DFT results

LaAu4Ag (F-43m) | PET-OMat-S (machine-learned potential) | ΔHf: -0.48 eV/atom
KNaPH (P3m1, No. 156) | DFT (LDA) (remark: doubtful: it includes the strain energy of another functional's geometry) | ΔHf: -0.37 eV/atom
Lu2TeS (R-3m, No. 166) | SCAN+rVV10 | ΔHf: -1.66 eV/atom
Y2Pt4ZnGa3 intermetallic (P-4m2, No. 115) | SevenNet-0 (machine-learned potential) | ΔHf: -0.95 eV/atom
Mg2CuAl intermetallic (P63/mmc, No. 194) | DFT-HSE06 (remark: doubtful: it includes the strain energy of another functional's geometry) | ΔHf: -0.09 eV/atom
LaPtAl intermetallic (C2/m, No. 12) | DFT-HSE06 | ΔHf: -1.09 eV/atom
TaNb2W4Cu intermetallic (R-3m, No. 166) | GAM | ΔHf: 0.21 eV/atom
Nb2Sn intermetallic (I4/mmm, No. 139) | PET-MAD-S 1.6 (machine-learned potential) | ΔHf: -0.13 eV/atom